1. Y at the Σ17 (530)[001] symmetrical tilt grain boundary in body-centred cubic Mo, ground-state solute position, one solute per 0.87 nm² of boundary: r²SCAN distance between the yttrium solute and its closest molybdenum neighbor 2.79 angstrom, Bader charge of solute Y 1.37 e, site volume of the Y solute from Voronoi tessellation 19.5 Å³